[r2SCAN] low-density a-InGaZnO₄ (ρ = 5.53 g/cm³), Ga atom (with a share of the trapped electrons; neighbours O at 1.85, 1.87 and 1.90 Å; nearest metal In at 2.65 Å; 1.79 Å from the defect) at an O vacancy (charge 0; the missing O was bonded to 3 In and 1 Ga; nearest metals In at 1.7 Å, Ga at 1.8 Å, In at 2.4 Å, In at 2.6 Å and Zn at 3.3 Å) (remark: a learned potential made the glass): number of s electrons gained within the atom's sphere on introducing the defect = 0.08